DFT results

Ba10Bi4O3 [I4/mmm, tetragonal] / optB88-vdW / DOS within ~0.4 eV of E_F 0.461 states/eV per atom
Ti8AgAuGa6 [I4/mmm, tetragonal] / optB88-vdW / DOS within ~0.4 eV of E_F 0.821 states/eV per atom
Sr2In [P31m], neutral In interstitial, 27-atom cell / HSEsol / DOS within ~0.4 eV of E_F 0.540 states/eV per atom
ordered Ta4NbMo0.5W0.5 [I4/mmm, tetragonal] / vdW-DF / DOS within ~0.4 eV of E_F 1.160 states/eV per atom
Mn4PAs3 [Pm], Ti substituting for Mn (site 2 of 4), 1 in 16 / r2SCAN meta-GGA / DOS within ~0.4 eV of E_F 0.446 states/eV per atom / spin polarization P close to the Fermi level 10.70 % / total spin moment m_s of the cell 53.82 μ_B / largest local spin magnetic moment μ_spin 3.801 μ_B
SrAg6As2 [P4/mmm, tetragonal], neutral Sr-on-Ag antisite defect (SrAg) (site 3 of 3), 36-atom cell / r2SCAN meta-GGA / DOS within ~0.4 eV of E_F 0.310 states/eV per atom
TiAg2Cu3Al4 [Cm, monoclinic], neutral B interstitial (B_i), 30-atom cell / r2SCAN meta-GGA / DOS within ~0.4 eV of E_F 0.430 states/eV per atom
LaPd4Sn2 [P42/mnm, tetragonal] / r2SCAN+SOC / DOS within ~0.4 eV of E_F 0.555 states/eV per atom
LaCu2GeSi [I4mm, tetragonal] / N12 / DOS within ~0.4 eV of E_F 0.299 states/eV per atom
Nb5V3C3N5 [P3m1, trigonal], C-site O (O_C) (next to 6 V), 11.1% O / r2SCAN meta-GGA / DOS within ~0.4 eV of E_F 0.429 states/eV per atom
V3Pd4 [P6/mmm, hexagonal], neutral vanadium-on-Pd antisite defect (14-fold site), 28-atom cell / r2SCAN+SOC / DOS within ~0.4 eV of E_F 0.873 states/eV per atom
Hf3TaSe8 [P-3m1, trigonal], neutral Se-site vacancy (VSe) (site 3 of 4), 36-atom cell / rVV10 / DOS within ~0.4 eV of E_F 0.426 states/eV per atom
Ca2Pt3Sb [R-3m], neutral Ca-on-Sb antisite, 24-atom cell / r2SCAN meta-GGA / DOS within ~0.4 eV of E_F 0.474 states/eV per atom
ordered In0.75Ga0.25P0.5Sb0.5 [R3m, rhombohedral], Ga-site Ge (GeGa), 1 in 4 / HSE06 hybrid DFT / DOS within ~0.4 eV of E_F 0.109 states/eV per atom
Nb4VN5 [P-6m2, hexagonal], N-site O (O_N) (site 2 of 3), 1 in 20 / HSE03 / DOS within ~0.4 eV of E_F 0.076 states/eV per atom
Ga2AlN2As [P3m1, trigonal] / GGA-PBEsol / DOS within ~0.4 eV of E_F 0.150 states/eV per atom
La2Pd4As3Te [C222], Si substituting for As (5-fold site), 1 in 9 / HSE06 hybrid DFT / DOS within ~0.4 eV of E_F 0.324 states/eV per atom
Y3AlO [Pm-3m, cubic] / SCAN / DOS within ~0.4 eV of E_F 0.579 states/eV per atom
Ca2PtPd3Si4 [C222], Ge substituting for Si (site 3 of 3), 1 in 12 / SOGGA / DOS within ~0.4 eV of E_F 0.443 states/eV per atom
ordered Sr0.25Ca0.75Zn2 [Cm, monoclinic] / HSE06 hybrid DFT / DOS within ~0.4 eV of E_F 0.445 states/eV per atom
Y2Rh3Ge [R-3m, rhombohedral] / HSE12s / DOS within ~0.4 eV of E_F 0.407 states/eV per atom
AgCu3V4O12 [Im-3], neutral Ag-on-V antisite, 40-atom cell / r2SCAN+D3(BJ) (remark: doubtful: a missing or small moment may come from starting with too little spin, or none) / DOS within ~0.4 eV of E_F 0.390 states/eV per atom
In3Te4 [R-3m], S substituting for Te (3-fold site), 1 in 16 / r2SCAN+D3(BJ) / DOS within ~0.4 eV of E_F 0.221 states/eV per atom
TaMo3Se8 [Pm, monoclinic], Se-site As (AsSe) (site 7 of 8), 12.5% As / DFT-LDA (remark: doubtful: the average over energy may be far from the value at the Fermi level itself, and can even change the other way) / DOS within ~0.4 eV of E_F 0.423 states/eV per atom